When tetragonal GaNiV (I4mm, No. 107) is calculated with r2SCAN, the D(E) averaged from about 0.4 eV below to about 0.4 eV above E_F is 0.689 states/eV per atom.